Computed values

Within r2SCAN, MgBa3Ge2O8 (space group P-3m1, No. 164) is found to have an electron band mass of 0.41 m_0. Within r²SCAN+U, Bi2NiHfO6 (space group P21/c) is found to have an electron band mass of 1.00 m_0. C2H6NO4RbS2 (space group P2_1/c, No. 14) was studied in r²SCAN+rVV10, where its electron band mass equals 0.61 m_0. C13H18O2S5 (space group C2/c, No. 15) was studied in r²SCAN+rVV10, where its electron band mass equals 5.00 m_0. Within r2SCAN, GaTl2LiF6 (space group Fm-3m, No. 225) is found to have an electron band mass of 0.51 m_0. Within r2SCAN, U2SiO8·2H2O (space group Fddd, No. 70) is found to have an electron band mass of 21.00 m_0. Within r2SCAN, Bi2CeLi3 (space group P-3m1, No. 164) is found to have an electron band mass of 0.53 m_0. AuHgO2 (space group P-1, No. 2) was studied in r2SCAN, where its electron band mass equals 0.52 m_0. Within r2SCAN, TaTiSbO6 (space group P-31c, No. 163) is found to have an electron band mass of 0.96 m_0. Within r2SCAN, Y(HF)(BF4)2F (space group P21/m) is found to have an electron band mass of 3.50 m_0. Within r²SCAN+U+rVV10, MnCuCs2I6 (space group I4/mmm, No. 139) is found to have an electron band mass of 0.90 m_0. Within r²SCAN+rVV10, AcH2I (space group P-3m1) is found to have an electron band mass of 0.86 m_0. CrBaO4 (space group I4_1/a, No. 88) was studied in r2SCAN, where its electron band mass equals 4.00 m_0. RuNiLaSrO6 (space group Pc, No. 7) was studied in r²SCAN+U, where its electron band mass equals 5.50 m_0. Sn12EuNa10 (space group I-43m, No. 217) was studied in r2SCAN, where its electron band mass equals 0.59 m_0. Within r²SCAN+rVV10, CuRb2Cl3F (space group Amm2, No. 38) is found to have an electron band mass of 10.00 m_0. Within r²SCAN+rVV10, Ba3AsN (space group C2/m, No. 12) is found to have an electron band mass of 0.47 m_0. Within r²SCAN+rVV10, SnBiNa2Br8 (space group P2/m, No. 10) is found to have an electron band mass of 2.70 m_0. Within r²SCAN+rVV10, GeCPH6Cl3 (space group P1, No. 1) is found to have an electron band mass of 0.76 m_0. PtCs2P2 (space group Cmcm, No. 63) was studied in r²SCAN+rVV10, where its electron band mass equals 0.75 m_0. Within r²SCAN+U+rVV10, FeF4 (space group P2_1/c, No. 14) is found to have an electron band mass of 3.50 m_0. Within r2SCAN, RuRbCsO4 (space group P2_1/m, No. 11) is found to have an electron band mass of 35.00 m_0. Within r2SCAN, BaGaH5 (space group P21) is found to have an electron band mass of 0.61 m_0. Within r²SCAN+U, VNbPaO6 (space group P-31c, No. 163) is found to have an electron band mass of 5.50 m_0. body-centered orthorhombic BeH2 was studied in r2SCAN, where its electron band mass equals 0.55 m_0. Within r2SCAN, Ag2SrSiSe2S2 (space group C2, No. 5) is found to have an electron band mass of 0.26 m_0. Rb2HfGe3O9 (space group P63/m) was studied in r2SCAN, where its electron band mass equals 0.45 m_0. IrMgCa2O6 (space group P2_1/c, No. 14) was studied in r2SCAN, where its electron band mass equals 1.30 m_0. Within r²SCAN+rVV10, PtC10N2H8Cl4 (space group P-1, No. 2) is found to have an electron band mass of 2.20 m_0. ordered Cs0.5K0.5SH (space group Pm, No. 6) was studied in r²SCAN+rVV10, where its electron band mass equals 0.46 m_0. Within r²SCAN+U, MnRa2B6O12 (space group R-3, No. 148) is found to have an electron band mass of 0.46 m_0. Within r2SCAN, AmBiRa2O6 (space group C2/m, No. 12) is found to have an electron band mass of 2.60 m_0.